Computed values

Crystal  System  Theory  Remark  Atoms-in-molecules (AIM) charge on Pt in the ground state [e]  Final-state Bader charge of Pt, including the core-hole charge [e]
clean Pt(111)  surface Pt atom (bonded to 9 Pt, and to Si of the adsorbate; 0.1 Å above the adsorbate-free surface's top heavy atom) beside reacted SiH4 (split into SiH (on Pt) and 3 × H (on Pt)), coverage = 0.94/nm2  r2SCAN on r2SCAN+rVV10 geometries  other products may be lower  -0.49  -0.35